Relaxed structures from a DFT study of these cases:
- interstitial N in Al3V (I4/mmm)
- interstitial N next to a vacancy of Al in Al3V (I4/mmm)
- interstitial N next to a vacancy of V in Al3V (I4/mmm)

They can include metastable forms and reference structures, such as a clean host or a free molecule. Learned potentials proposed many of the starting structures, and made any amorphous part.

A periodic cell (Al191NV64), relaxed in r2SCAN:
256
Lattice="0 0 -16.4825 0 -14.9803 8.2412 -14.9803 0 8.2412" pbc="T T T"
V 0 -0.078 -16.418
Al 0 -1.894 -14.411
Al -1.886 -0.039 -14.405
Al 0 -3.753 -12.358
V -1.878 -1.883 -12.355
Al -3.745 -0.001 -12.361
Al 0 -0.025 -12.349
Al 0 -9.37 -10.301
Al -1.873 -7.49 -10.304
Al -3.747 -5.62 -10.301
Al 0 -5.621 -10.299
Al -5.619 -3.745 -10.302
Al -1.874 -3.748 -10.299
Al -7.492 -1.871 -10.303
Al -3.746 -1.874 -10.301
Al 0 -1.879 -10.295
Al -5.618 0 -10.303
Al -1.873 -0.003 -10.3
N 0 -13.108 -8.155
V -3.74 -11.237 -8.237
V 0 -11.157 -8.176
Al -1.891 -9.349 -8.249
V -3.75 -7.485 -8.241
V 0 -7.49 -8.239
Al -5.62 -5.616 -8.243
Al -1.874 -5.617 -8.24
V -7.492 -3.744 -8.242
V -3.746 -3.744 -8.241
V 0 -3.747 -8.241
Al -9.366 -1.871 -8.247
Al -5.62 -1.872 -8.243
Al -1.871 -1.871 -8.235
V -3.748 -0.001 -8.249
Al -3.727 -13.108 -6.192
Al -5.611 -11.239 -6.183
Al -1.886 -11.196 -6.164
Al -7.486 -9.365 -6.183
Al -3.756 -9.352 -6.18
Al 0 -9.342 -6.169
Al -9.361 -7.494 -6.182
Al -5.62 -7.485 -6.182
Al -1.878 -7.483 -6.178
Al -11.233 -5.623 -6.18
Al -7.49 -5.618 -6.181
Al -3.747 -5.612 -6.18
Al 0 -5.616 -6.18
Al -13.102 -3.752 -6.178
Al -9.36 -3.75 -6.182
Al -5.619 -3.742 -6.182
Al -1.869 -3.74 -6.18
Al -11.225 -1.884 -6.18
Al -7.494 -1.871 -6.183
Al -3.745 -1.87 -6.184
Al 0 -1.857 -6.169
Al -13.094 -0.039 -6.164
Al -5.621 0 -6.185
Al 0 -13.108 -6.107
V -5.615 -13.108 -4.122
V -1.86 -13.108 -4.142
Al -7.489 -11.236 -4.123
Al -3.745 -11.234 -4.12
Al 0 -11.21 -4.108
V -9.361 -9.365 -4.122
V -5.618 -9.362 -4.122
V -1.878 -9.352 -4.114
Al -11.237 -7.498 -4.119
Al -7.491 -7.491 -4.12
Al -3.749 -7.484 -4.117
Al 0 -7.482 -4.116
V -13.106 -5.622 -4.12
V -9.362 -5.621 -4.121
V -5.619 -5.615 -4.121
V -1.874 -5.613 -4.12
Al -11.231 -3.751 -4.117
Al -7.489 -3.745 -4.12
Al -3.743 -3.737 -4.119
Al 0 -3.738 -4.119
V -13.102 -1.883 -4.114
V -9.363 -1.874 -4.122
V -5.619 -1.871 -4.122
V -1.867 -1.866 -4.125
Al -11.236 -0.001 -4.12
Al -7.492 0 -4.123
Al -3.748 -0.003 -4.125
Al -9.365 -14.979 -2.063
Al -11.251 -13.108 -2.081
Al -7.493 -13.108 -2.063
Al -3.746 -13.108 -2.062
Al 0 -13.108 -2.061
Al -13.173 -11.285 -2.086
Al -9.365 -11.237 -2.063
Al -5.618 -11.235 -2.062
Al -1.873 -11.232 -2.058
Al -11.258 -9.388 -2.063
Al -7.492 -9.364 -2.062
Al -3.746 -9.361 -2.06
Al 0 -9.356 -2.054
Al -13.107 -7.49 -2.063
Al -9.37 -7.498 -2.061
Al -5.619 -7.49 -2.06
Al -1.874 -7.487 -2.058
Al -11.233 -5.62 -2.06
Al -7.49 -5.618 -2.062
Al -3.747 -5.615 -2.06
Al 0 -5.614 -2.057
Al -13.106 -3.748 -2.058
Al -9.361 -3.745 -2.06
Al -5.611 -3.737 -2.061
Al -1.873 -3.745 -2.063
Al -11.234 -1.874 -2.06
Al -7.488 -1.871 -2.062
Al 0 -1.865 -2.06
Al -3.722 -1.847 -2.063
Al -13.107 -0.003 -2.058
Al -9.362 0 -2.062
Al -13.081 -13.108 -0.082
V -11.24 -14.978 0.004
V -7.496 -14.979 -0.002
V 0 -14.979 -0.007
Al -9.374 -13.108 -0.007
Al -5.62 -13.108 0
Al -1.873 -13.108 0.003
V -11.24 -11.237 0.004
V -7.496 -11.237 -0.002
V -3.748 -11.234 -0.008
V 0 -11.237 -0.007
Al -9.366 -9.364 -0.005
Al -5.62 -9.363 -0.002
Al -1.871 -9.364 0.006
Al -13.089 -9.349 -0.008
V -11.23 -7.485 0
V -7.492 -7.491 -0.001
V -3.746 -7.491 0
V 0 -7.488 0
Al -13.106 -5.617 0.001
Al -9.361 -5.616 -0.002
Al -5.62 -5.619 -0.002
Al -1.874 -5.618 0.001
V -3.75 -3.75 0
V -11.234 -3.744 0
V -7.489 -3.744 -0.001
V 0 -3.745 0.003
Al -13.109 -1.871 0.006
Al -9.36 -1.872 -0.002
Al -5.615 -1.871 -0.005
Al -1.891 -1.886 -0.008
V -11.232 -0.001 -0.008
Al -11.253 -13.108 2.049
Al -9.369 -14.976 2.058
Al -1.874 -14.972 2.064
Al -7.494 -13.108 2.057
Al -3.749 -13.108 2.056
Al 0 -13.108 2.071
Al -13.094 -11.196 2.078
Al -9.369 -11.239 2.058
Al -5.621 -11.235 2.056
Al -1.874 -11.243 2.064
Al -11.225 -9.352 2.061
Al -7.494 -9.365 2.058
Al -3.745 -9.365 2.058
Al 0 -9.378 2.073
Al -13.102 -7.483 2.063
Al -9.36 -7.485 2.059
Al -5.619 -7.494 2.06
Al -1.869 -7.495 2.061
Al -11.233 -5.612 2.061
Al -7.49 -5.618 2.06
Al -3.747 -5.623 2.061
Al 0 -5.62 2.061
Al -1.878 -3.752 2.063
Al -13.112 -3.74 2.061
Al -9.361 -3.742 2.06
Al -5.62 -3.75 2.059
Al -11.236 -1.87 2.058
Al -7.486 -1.871 2.058
Al -3.756 -1.884 2.061
Al -9.359 0 2.056
V -13.12 -13.108 4.099
V -9.365 -13.108 4.119
V -5.622 -13.108 4.117
V -1.923 -13.108 4.085
Al -11.236 -11.234 4.121
Al -7.492 -11.236 4.118
Al -3.748 -11.232 4.116
V -13.102 -9.352 4.127
V -9.363 -9.362 4.12
V -5.619 -9.365 4.119
V -1.867 -9.369 4.117
Al -11.231 -7.484 4.124
Al -7.489 -7.491 4.121
Al -3.743 -7.498 4.122
Al 0 -7.497 4.122
V -13.106 -5.613 4.122
V -9.362 -5.615 4.12
V -5.619 -5.621 4.12
V -1.874 -5.622 4.122
Al -3.749 -3.751 4.124
Al -11.237 -3.737 4.122
Al -7.491 -3.745 4.121
V -13.114 -1.866 4.117
V -9.361 -1.871 4.119
V -5.618 -1.874 4.12
Al -11.232 -0.003 4.116
Al -7.489 0 4.118
Al 0 -14.914 4.167
Al 0 -11.302 4.167
Al -5.615 -14.979 6.179
Al -1.807 -14.931 6.155
Al -11.235 -13.108 6.18
Al -7.488 -13.108 6.179
Al -3.729 -13.108 6.16
Al -1.807 -11.285 6.155
Al -13.107 -11.232 6.183
Al -9.362 -11.235 6.18
Al -5.615 -11.237 6.179
Al -11.234 -9.361 6.182
Al -7.488 -9.364 6.179
Al -3.722 -9.388 6.178
Al -13.106 -7.487 6.183
Al -9.361 -7.49 6.181
Al -5.611 -7.498 6.18
Al -11.233 -5.615 6.181
Al -7.49 -5.618 6.18
Al -13.107 -3.745 6.178
Al -9.37 -3.737 6.18
Al -11.258 -1.847 6.178
V -7.485 -14.979 8.239
V -3.74 -14.978 8.245
Al -13.107 -13.108 8.244
Al -9.36 -13.108 8.241
Al -5.606 -13.108 8.234
Al -1.899 -13.108 8.159
V -11.232 -11.234 8.233
V -7.485 -11.237 8.239
Al -13.109 -9.364 8.247
Al -9.36 -9.363 8.24
Al -5.615 -9.364 8.236
V -11.234 -7.491 8.241
V -7.489 -7.491 8.24
Al -13.106 -5.618 8.242
Al -9.361 -5.619 8.239
V -11.23 -3.75 8.241
Al -13.089 -1.886 8.233
Al -13.107 -14.972 10.305
Al -5.611 -14.976 10.3
Al -11.231 -13.108 10.297
Al -7.486 -13.108 10.298
Al -13.107 -11.243 10.305
Al -9.359 -11.235 10.298
Al -11.236 -9.365 10.299
Al -13.112 -7.495 10.302
V -13.057 -13.108 12.327
V -9.358 -13.108 12.359
Al -11.232 -11.232 12.357
V -13.114 -9.369 12.358
Al -13.173 -14.931 14.397

A periodic cell (Al192NV63), relaxed in r2SCAN:
256
Lattice="0 0 -16.4825 0 -14.9803 8.2412 -14.9803 0 8.2412" pbc="T T T"
Al 0 -1.898 -14.408
Al -1.898 0 -14.408
Al 0 -3.751 -12.363
Al -3.745 -3.745 -12.359
V -1.87 -1.87 -12.368
Al -3.751 0 -12.363
Al 0 0 -12.403
Al 0 -9.377 -10.306
Al -1.871 -7.496 -10.302
Al -3.744 -5.619 -10.301
Al 0 -5.621 -10.301
Al -5.619 -3.744 -10.301
Al -1.871 -3.747 -10.3
Al -7.496 -1.871 -10.302
Al -3.747 -1.871 -10.3
Al 0 -1.87 -10.302
Al -9.377 0 -10.306
Al -5.621 0 -10.301
Al -1.87 0 -10.302
Al -1.86 -13.121 -8.203
V 0 -11.25 -8.238
V -3.755 -11.226 -8.236
Al -1.876 -9.365 -8.242
V -3.746 -7.491 -8.241
V 0 -7.501 -8.242
Al -5.617 -5.617 -8.241
Al -1.872 -5.621 -8.241
V -11.226 -3.755 -8.236
V -7.491 -3.746 -8.241
V -3.745 -3.745 -8.243
V 0 -3.748 -8.248
Al -13.121 -1.86 -8.203
Al -9.365 -1.876 -8.242
Al -5.621 -1.872 -8.241
Al -1.872 -1.872 -8.239
V -11.25 0 -8.238
V -7.501 0 -8.242
V -3.748 0 -8.248
V 0 0 -8.246
Al -3.754 -13.098 -6.179
Al 0 -13.082 -6.167
Al -5.622 -11.231 -6.178
Al -1.882 -11.226 -6.179
Al -7.492 -9.361 -6.18
Al -3.749 -9.358 -6.178
Al 0 -9.366 -6.178
Al -9.361 -7.492 -6.18
Al -5.619 -7.489 -6.18
Al -1.873 -7.491 -6.18
Al -11.231 -5.622 -6.178
Al -7.489 -5.619 -6.18
Al -3.745 -5.618 -6.182
Al 0 -5.619 -6.184
Al -13.098 -3.754 -6.179
Al -9.358 -3.749 -6.178
Al -5.618 -3.745 -6.182
Al -1.871 -3.746 -6.184
Al -11.226 -1.882 -6.179
Al -7.491 -1.873 -6.18
Al -3.746 -1.871 -6.184
Al 0 -1.868 -6.175
Al -13.082 0 -6.167
Al -9.366 0 -6.178
Al -5.619 0 -6.184
Al -1.868 0 -6.175
V -5.622 -13.107 -4.117
V -1.87 -13.11 -4.127
Al -11.233 -11.233 -4.121
Al -7.492 -11.234 -4.119
Al -3.745 -11.235 -4.117
Al 0 -11.229 -4.121
V -9.362 -9.362 -4.121
V -5.619 -9.362 -4.118
V -1.874 -9.358 -4.117
Al -11.234 -7.492 -4.119
Al -7.49 -7.49 -4.119
Al -3.746 -7.489 -4.119
Al 0 -7.487 -4.12
V -13.107 -5.622 -4.117
V -9.362 -5.619 -4.118
V -5.619 -5.619 -4.121
V -1.873 -5.618 -4.124
Al -11.235 -3.745 -4.117
Al -7.489 -3.746 -4.119
Al -3.747 -3.747 -4.121
Al 0 -3.741 -4.126
V -13.11 -1.87 -4.127
V -9.358 -1.874 -4.117
V -5.618 -1.873 -4.124
V -1.889 -1.889 -4.136
Al -11.229 0 -4.121
Al -7.487 0 -4.12
Al -3.741 0 -4.126
Al 0 0 -4.025
Al -7.496 -13.109 -2.06
Al -3.747 -13.11 -2.058
Al 0 -13.111 -2.061
Al -9.362 -11.236 -2.061
Al -5.619 -11.236 -2.059
Al -1.871 -11.233 -2.058
Al -11.236 -9.362 -2.061
Al -7.49 -9.362 -2.06
Al -3.744 -9.361 -2.059
Al 0 -9.359 -2.06
Al -13.109 -7.496 -2.06
Al -9.362 -7.49 -2.06
Al -5.618 -7.49 -2.06
Al -1.871 -7.485 -2.06
Al -11.236 -5.619 -2.059
Al -7.49 -5.618 -2.06
Al -3.745 -5.618 -2.061
Al 0 -5.603 -2.065
Al -13.11 -3.747 -2.058
Al -9.361 -3.744 -2.059
Al -5.618 -3.745 -2.061
Al -11.233 -1.871 -2.058
Al -7.485 -1.871 -2.06
Al 0 -1.892 -2.058
Al -13.111 0 -2.061
Al -9.359 0 -2.06
Al -5.603 0 -2.065
Al -1.892 0 -2.058
Al -11.247 -13.102 -2.05
Al -13.102 -11.247 -2.05
Al -1.878 -3.733 -2.05
Al -3.733 -1.878 -2.05
N 0 0 -1.711
Al -13.121 -13.121 0.039
Al -9.365 -13.105 0
Al -5.621 -13.108 0
Al -1.872 -13.109 0.003
V -11.226 -11.226 0.006
V -7.491 -11.235 0.001
V -3.745 -11.235 -0.002
V 0 -11.232 -0.007
Al -13.105 -9.365 0
Al -9.361 -9.361 0
Al -5.617 -9.363 0
Al -1.872 -9.359 0
V -11.235 -7.491 0.001
V -7.49 -7.49 0.001
V -3.746 -7.49 0.001
V 0 -7.48 -0.001
Al -13.108 -5.621 0
Al -9.363 -5.617 0
Al -5.62 -5.62 0
Al -1.876 -5.616 0
V -3.755 -3.755 0.006
V -11.235 -3.745 -0.002
V -7.49 -3.746 0.001
V 0 -3.73 0.004
Al -13.109 -1.872 0.003
Al -9.359 -1.872 0
Al -5.616 -1.876 0
Al -1.86 -1.86 0.039
V -11.232 0 -0.007
V -7.48 0 -0.001
V -3.73 0 0.004
Al -11.226 -13.098 2.062
Al -7.491 -13.108 2.061
Al -3.746 -13.109 2.058
Al 0 -13.113 2.066
Al -13.098 -11.226 2.062
Al -9.358 -11.231 2.063
Al -5.618 -11.236 2.059
Al -1.871 -11.234 2.058
Al -11.231 -9.358 2.063
Al -7.489 -9.361 2.061
Al -3.745 -9.362 2.059
Al 0 -9.361 2.058
Al -13.108 -7.491 2.061
Al -9.361 -7.489 2.061
Al -5.619 -7.492 2.061
Al -1.873 -7.489 2.061
Al -11.236 -5.618 2.059
Al -7.492 -5.619 2.061
Al -3.749 -5.622 2.063
Al 0 -5.615 2.063
Al -1.882 -3.754 2.062
Al -13.109 -3.746 2.058
Al -9.362 -3.745 2.059
Al -5.622 -3.749 2.063
Al -11.234 -1.871 2.058
Al -7.489 -1.873 2.061
Al -3.754 -1.882 2.062
Al -13.113 0 2.066
Al -9.361 0 2.058
Al -5.615 0 2.063
V -13.11 -13.11 4.115
V -9.358 -13.107 4.124
V -5.618 -13.107 4.118
V -1.889 -13.092 4.105
Al -11.235 -11.235 4.124
Al -7.489 -11.234 4.122
Al -3.747 -11.233 4.12
Al 0 -11.239 4.115
V -13.107 -9.358 4.124
V -9.362 -9.362 4.123
V -5.619 -9.362 4.12
V -1.873 -9.362 4.118
Al -11.234 -7.489 4.122
Al -7.49 -7.49 4.122
Al -3.746 -7.492 4.122
Al 0 -7.493 4.121
V -13.107 -5.618 4.118
V -9.362 -5.619 4.12
V -5.619 -5.619 4.123
V -1.874 -5.622 4.124
Al -11.233 -3.747 4.12
Al -7.492 -3.746 4.122
V -13.092 -1.889 4.105
V -9.362 -1.873 4.118
V -5.622 -1.874 4.124
Al -11.239 0 4.115
Al -7.493 0 4.121
Al -11.233 -13.11 6.183
Al -7.485 -13.109 6.181
Al -3.733 -13.102 6.192
Al 0 -13.089 6.183
Al -13.11 -11.233 6.183
Al -9.361 -11.236 6.182
Al -5.618 -11.236 6.181
Al -1.878 -11.247 6.192
Al -11.236 -9.361 6.182
Al -7.49 -9.362 6.181
Al -3.745 -9.362 6.181
Al -13.109 -7.485 6.181
Al -9.362 -7.49 6.181
Al -5.618 -7.49 6.181
Al -11.236 -5.618 6.181
Al -7.49 -5.618 6.181
Al -13.102 -3.733 6.192
Al -9.362 -3.745 6.181
Al -11.247 -1.878 6.192
Al -13.089 0 6.183
Al -13.109 -13.109 8.244
Al -9.359 -13.108 8.242
Al -5.616 -13.105 8.241
V -11.235 -11.235 8.239
V -7.49 -11.235 8.242
Al -13.108 -9.359 8.242
Al -9.363 -9.363 8.241
Al -5.62 -9.361 8.242
V -11.235 -7.49 8.242
V -7.49 -7.49 8.242
Al -13.105 -5.616 8.241
Al -9.361 -5.62 8.242
Al -11.234 -13.109 10.299
Al -7.489 -13.108 10.302
Al -13.109 -11.234 10.299
Al -9.362 -11.236 10.301
Al -11.236 -9.362 10.301
Al -13.108 -7.489 10.302
V -13.092 -13.092 12.346
V -9.362 -13.107 12.359
V -13.107 -9.362 12.359
